Calculated properties

r2SCAN predicts that a neutral Mg vacancy (next to 3 Ga, 3 In and 8 Mg) in Mg7In2Ga (P3m1) (40-atom cell) has an avg. 1NN radial relaxation around the defect (+ outward, − inward) of -0.078 Å and a maximum host-atom displacement of 0.279 Å. PET-MAD-S 1.6 (machine-learned potential) predicts that niobium-site molybdenum (MoNb) (6-fold site) in Nb3B2 (P4/mbm) (1 in 18) has a substitution energy E_sub of 0.52 eV. HSE12 predicts that a neutral vacant aluminum site (VAl) (8-fold site) in Hf4Ta2Al3C3 (C2/c) (24-atom cell) has a DOS near EF (about ±0.4 eV) of 0.340 states/eV per atom. TPSS gives tungsten-site bismuth (BiW) (11-fold site) in WAl4 (P1) (1 in 6) (remark: doubtful: it includes the strain energy of another functional's geometry) a substitution energy E_sub of 3.36 eV. HSE06+D3(BJ) gives selenium-site tellurium (TeSe) (site 1 of 2) in SeS2 (P1) (1 in 12) (remark: doubtful: it includes the strain energy of another functional's geometry) a substitution energy E_sub of 0.02 eV. HSE03 gives nickel-site tellurium (TeNi) in NiAl2O4 (I41/amd) (1 in 4) a total magnetization of the cell of 4.745 μ_B and a highest spin moment of any atom of 1.554 μ_B. HSE06 gives a Cs2PbCl2Br2(100) slab (I4/mmm) (14.0 Å film) an electron affinity χ of 2.21 eV. PBEsol predicts that the (100) surface of Ca3Ir2B (C2/c) (9.0 Å film) has a DOS near EF (about ±0.2 eV) of 0.546 states/eV per atom. HSE06 gives a FrKCl2(11-20) slab (R-3m) (4.7 Å film) a calculated minimum direct band gap of 5.523 eV. r2SCAN gives a TiNi4(110) slab (I4/m) (4.0 Å film) a vacuum work function of 4.55 eV. MEAM (force field) predicts that a CoPt2(001) slab (Cmcm) (5.7 Å film) has a surface energy σ of 2.34 J/m^2. HSE06 predicts that a Pb2SnS2Se(10-10) slab (P-3m1) (10.9 Å film) has a calculated E_gap of 1.14 eV.